DFT results

We ran rev-vdW-DF2 on orthorhombic PbS (Cmcm) (remark: doubtful) and found that its calculated smallest direct gap is 1.062 eV. Experiment gives PbS (rocksalt, Fm-3m) a smallest direct gap of 0.41 eV (300 K, direct).